First-principles data

Compound; Case; Functional; Remark; Result
the reaction SiClI2* → SiClI* + I* on Si-terminated NbSi2(10-12); -; harmonic transition-state theory on rev-vdW-DF2; this method missed its lab check on barriers; "log10 k_fwd (s⁻¹) at 200 °C 11.7; log10 k_fwd (s⁻¹) at 300 °C 11.9; log10 k_fwd (s⁻¹) at 400 °C 12.0; log₁₀(k_−1/s⁻¹), reverse step, per site with θ = 1 for each reacting adsorbate, T = 300 °C 7.3"
the reaction AlH(CH3)2Br* → AlH(CH3)Br* + CH3* on Al-terminated γ-TiAl(110); -; harmonic transition-state theory on rev-vdW-DF2; "this method missed its lab check on barriers; a bond is so stretched that an adsorbate may be little more than its pieces; further bonds break past the saddle"; "log10 k_fwd (s⁻¹) at 200 °C 9.3; log10 k_fwd (s⁻¹) at 300 °C 10.0; log10 k_fwd (s⁻¹) at 400 °C 10.4"
surface decomposition of TiCl4* to TiCl3* + Cl* on the Al termination of Al3Ti(110); -; harmonic transition-state theory on optB88-vdW//rev-vdW-DF2; the same calculation in rev-vdW-DF2 missed its lab check on barriers; "log10 k_fwd (s⁻¹) at 200 °C 7.7; log10 k_fwd (s⁻¹) at 300 °C 8.7; log10 k_fwd (s⁻¹) at 400 °C 9.4; log₁₀(k_−1/s⁻¹), reverse step, per site with θ = 1 for each reacting adsorbate, T = 300 °C 11.2; common logarithm of the reaction probability per molecule striking the surface from the gas at 300 °C 0.0"
dissociation step *Co(PF2)(PF3)2 → *Co(PF3)2 + *PF2 on the (110) facet of CoAl terminated by both Al and Co; -; harmonic transition-state theory on RPBE//rev-vdW-DF2; "the program warned about an electronic state; no saddle, as the path falls straight to the products"; "log10 k_fwd (s⁻¹) at 200 °C 10.2; log10 k_fwd (s⁻¹) at 300 °C 10.6; log10 k_fwd (s⁻¹) at 400 °C 10.9"
the reaction Al(CH3)* → Al* + CH3* on Al/Ni-terminated NiAl(110) precovered with 12.8 Al per nm²; 0.94 nm² cell; harmonic transition-state theory on optB88-vdW//rev-vdW-DF2; the same calculation in rev-vdW-DF2 missed its lab check on clean surfaces' barriers; "log10 k_fwd (s⁻¹) at 200 °C 5.2; log10 k_fwd (s⁻¹) at 300 °C 6.4; log10 k_fwd (s⁻¹) at 400 °C 7.2"
surface reaction CH2CCHC_ads → CHCCHC_ads + H_ads on single-crystal Ir(111); -; harmonic transition-state theory on optB88-vdW//rev-vdW-DF2; the same calculation in rev-vdW-DF2 missed its lab check on barriers; "log10 k_fwd (s⁻¹) at 200 °C 2.9; log10 k_fwd (s⁻¹) at 300 °C 4.7; log10 k_fwd (s⁻¹) at 400 °C 6.0; log₁₀(k_−1/s⁻¹), reverse step, per site with θ = 1 for each reacting adsorbate, T = 300 °C 5.7"
SiH2Cl2(a) → SiH2Cl(a) + Cl(a) on the Si-terminated (111) face of TiSi2, Strukturbericht C54; -; harmonic transition-state theory on r2SCAN+rVV10//rev-vdW-DF2; "the same calculation in rev-vdW-DF2 missed its lab check on barriers; only an estimate, as no saddle converged"; "log10 k_fwd (s⁻¹) at 200 °C 10.6; log10 k_fwd (s⁻¹) at 300 °C 11.0; log10 k_fwd (s⁻¹) at 400 °C 11.2; log₁₀(k_−1/s⁻¹), reverse step, per site with θ = 1 for each reacting adsorbate, T = 300 °C 8.7; common logarithm of the reaction probability per molecule striking the surface from the gas at 300 °C -1.3"
surface decomposition of C2H4* to CH2CH* + H* on the Si termination of NiSi2(111); -; harmonic transition-state theory on RPBE//rev-vdW-DF2; -; "log10 k_fwd (s⁻¹) at 200 °C -1.9; log10 k_fwd (s⁻¹) at 300 °C 0.7; log10 k_fwd (s⁻¹) at 400 °C 2.5; log₁₀(k_−1/s⁻¹), reverse step, per site with θ = 1 for each reacting adsorbate, T = 300 °C 1.9; common logarithm of the reaction probability per molecule striking the surface from the gas at 300 °C -11.7"
*C2H5 + *O → *CH3CH + *OH on Ru(0001); -; harmonic transition-state theory on optB88-vdW//rev-vdW-DF2; the same calculation in rev-vdW-DF2 missed its lab check on barriers; "common logarithm of the rate constant of the forward reaction in s⁻¹ per site, at 200 °C and unit coverages -0.7; common logarithm of the rate constant of the forward reaction in s⁻¹ per site, at 300 °C and unit coverages 1.7; common logarithm of the rate constant of the forward reaction in s⁻¹ per site, at 400 °C and unit coverages 3.5; log₁₀(k_−1/s⁻¹), reverse step, per site with θ = 1 for each reacting adsorbate, T = 300 °C 3.6"
loss of one F atom from adsorbed AlH(CH3)F to the Al/Rh-terminated RhAl(110) surface, leaving AlH(CH3)* and F*; -; harmonic transition-state theory on r2SCAN+rVV10//rev-vdW-DF2; "the same calculation in rev-vdW-DF2 missed its lab check on barriers; the saddle has no imaginary mode on a rigid slab"; "log10 k_fwd (s⁻¹) at 200 °C 2.6; log10 k_fwd (s⁻¹) at 300 °C 4.5; log10 k_fwd (s⁻¹) at 400 °C 5.8; common logarithm of the reaction probability per molecule striking the surface from the gas at 300 °C 0.0"
surface reaction MoF6_ads → MoF5_ads + F_ads on single-crystal Mo(110); -; harmonic transition-state theory on RPBE//rev-vdW-DF2; "an adsorbed state has a lower form, perhaps behind a barrier; the saddle is mainly another motion than the bond's breaking"; "log10 k_fwd (s⁻¹) at 200 °C 10.0; log10 k_fwd (s⁻¹) at 300 °C 10.5; log10 k_fwd (s⁻¹) at 400 °C 10.9"
reaction Al(acac)(CH3)* → Al(acac)* + CH3* on Ni(111); acac: acetylacetonate; harmonic transition-state theory on RPBE//rev-vdW-DF2; the barrier may be too low, as DFT didn't follow the whole path; "log10 k_fwd (s⁻¹) at 200 °C 2.4; log10 k_fwd (s⁻¹) at 300 °C 4.1; log10 k_fwd (s⁻¹) at 400 °C 5.3; log₁₀(k_−1/s⁻¹), reverse step, per site with θ = 1 for each reacting adsorbate, T = 300 °C -2.6"
surface decomposition of Al(CH3)Cl* to Al(CH3)* + Cl* on the Al termination of RuAl(100); -; harmonic transition-state theory on optB88-vdW//rev-vdW-DF2; the same calculation in rev-vdW-DF2 missed its lab check on barriers; "log10 k_fwd (s⁻¹) at 200 °C 7.4; log10 k_fwd (s⁻¹) at 300 °C 8.4; log10 k_fwd (s⁻¹) at 400 °C 9.1; log₁₀(k_−1/s⁻¹), reverse step, per site with θ = 1 for each reacting adsorbate, T = 300 °C 12.3"
surface reaction AlHCl_ads → AlH_ads + Cl_ads on single-crystal Rh(111); -; harmonic transition-state theory on RPBE//rev-vdW-DF2; "a bond is so stretched that an adsorbate may be little more than its pieces; the barrier may be far too high, as the path may not begin at the reactant's lowest pose"; "log10 k_fwd (s⁻¹) at 200 °C -0.5; log10 k_fwd (s⁻¹) at 300 °C 1.7; log10 k_fwd (s⁻¹) at 400 °C 3.3"
reaction cyclo[CH2CH2CH2CHCHCH]* → chd* + H* on Si-terminated tetragonal WSi2(112); chd: 1,3-cyclohexadiene; harmonic transition-state theory on r2SCAN+rVV10//rev-vdW-DF2; "the same calculation in rev-vdW-DF2 missed its lab check on barriers; the barrier may be too low, as DFT didn't follow the whole path"; "log10 k_fwd (s⁻¹) at 200 °C 5.1; log10 k_fwd (s⁻¹) at 300 °C 6.4; log10 k_fwd (s⁻¹) at 400 °C 7.3; log₁₀(k_−1/s⁻¹), reverse step, per site with θ = 1 for each reacting adsorbate, T = 300 °C 1.7"
elementary step cyclo[CCHCHCHCHCH]_ads → CHCHCHCHCCH_ads at the N/Ti-terminated TiN(100) surface; -; harmonic transition-state theory on optB88-vdW//rev-vdW-DF2; the same calculation in rev-vdW-DF2 missed its lab check on barriers; "log10 k_fwd (s⁻¹) at 200 °C -14.8; log10 k_fwd (s⁻¹) at 300 °C -10.0; log10 k_fwd (s⁻¹) at 400 °C -6.5; log₁₀ of the backward rate constant kb (s⁻¹) at 300 °C 6.6"